Calculated properties

compound; symmetry; case; theory; remark; enthalpy of formation [eV/atom]
tetragonal TiTaRu2; P4/mmm, No. 123; -; r²SCAN; doubtful: it includes the strain energy of another functional's geometry; -0.61
trigonal In2GaAs2Sb; P3m1, No. 156; -; PBEsol; -; -0.13
cubic MnFe2Ge; Fm-3m, No. 225; -; PET-OMat-S (machine-learned potential); not the ground state; -0.14
trigonal MoReS4; P-3m1, No. 164; -; PBE+D3(BJ); -; -0.69
tetragonal Cu2ZnSiTe4; I-42m, No. 121; -; MACE-MPA-0 (machine-learned potential); -; -0.21
rhombohedral Li2Nb2O3Te3; R3, No. 146; -; PBEsol; -; -1.27
W3VO8; Cmmm; -; vdW-DF-C09; doubtful: it includes the strain energy of another functional's geometry; -2.30
tetragonal Pb2TiSnO6; P4/mmm, No. 123; -; PBE; -; -1.79
trigonal PdFe2; P-3m1, No. 164; -; PBEsol; -; 0.11
tetragonal ZnSnO2; P4mm, No. 99; -; LDA; -; -1.25
orthorhombic W3VS8; Pmm2, No. 25; -; PBE+D3(BJ); -; -0.95
calcite-type AlBO3; -; -; r²SCAN+rVV10; -; -3.02
Ba2RuPbO6; P4/mmm; -; SCAN; doubtful: it includes the strain energy of another functional's geometry; -1.99
rhombohedral PbLaFe2O6; R32, No. 155; -; SCAN; doubtful: it includes the strain energy of another functional's geometry; -2.13
tetragonal ErCuNiSi2; I-4m2, No. 119; -; MACE-MPA-0 (machine-learned potential); -; -0.72
monoclinic Sn4S3Te5; Pm, No. 6; -; rev-vdW-DF2; -; -0.21
tetragonal Ti2HgN2; P4mm, No. 99; -; AM05; -; -1.11
SrCaTi2O6; I4mm; -; rSCAN; doubtful: it includes the strain energy of another functional's geometry; -3.45
hexagonal SiGe3; P63mc, No. 186; -; PET-MAD-S 1.6 (machine-learned potential); -; 0.01
orthorhombic ZrMoTi2Si4; Pmmm, No. 47; -; PET-OMat-S (machine-learned potential); -; -0.40
SbFeO3; R3m; -; r²SCAN; -; -1.51
monoclinic In4Ga4P5As3; Cm, No. 8; Cm configuration, 50% heteroatomic pairs; LDA; doubtful: it includes the strain energy of another functional's geometry; -0.25
rhombohedral Mn2STe; R-3m, No. 166; -; PBE; doubtful: it includes the strain energy of another functional's geometry; -0.23
orthorhombic W3MoO12; Amm2, No. 38; -; LAK; doubtful: it includes the strain energy of another functional's geometry; -2.33
hexagonal B2NP; P-6m2, No. 187; -; rev-vdW-DF2; -; 0.11
trigonal CsBiMo2O8; P-3m1, No. 164; -; SCAN; -; -2.04
orthorhombic BaSrSn2Se6; Imm2, No. 44; -; LAK; doubtful: it includes the strain energy of another functional's geometry; -0.98
trigonal W4Se5Te3; P3m1, No. 156; -; rev-vdW-DF2; -; -0.12
rhombohedral In3AlP4; R3m, No. 160; -; PBEsol; -; -0.28
tetragonal AgGaSeTe; P4mm, No. 99; -; PET-OMat-S (machine-learned potential); -; 0.06
rhombohedral Cu3CoN; R3m, No. 160; -; LDA; doubtful: it includes the strain energy of another functional's geometry; 0.37
rhombohedral CdZnO2; R3m, No. 160; -; PBEsol; -; -1.19